DFT results

Calculations on orthorhombic NiCu6Ru2 [Immm, no. 71] with PET-OMat-S (machine-learned potential) yield a K_0 of 169 GPa.